Computed values

r2SCAN+rVV10 shifted to the HSE06 gap run on AgBi5Sr8 in I-4, tetragonal finished: calculated onset above band gap = 0.18 eV, onset of direct absorption at 10 per μm = 1.32 eV, direct absorption at 589 nm = 38 per μm, efficiency of an ideal solar cell 0.5 μm thick by direct absorption = 27.2 %
DFT-r2SCAN run on AgCdCuSe4Si in I-4, tetragonal finished: mean Bader basin volume (Ag) = 23.0 Å³, mean Bader basin volume (Cu) = 15.4 Å³, mean Bader basin volume (Cd) = 22.0 Å³, mean Bader basin volume (Si) = 9.3 Å³, mean Bader basin volume (Se) = 30.5 Å³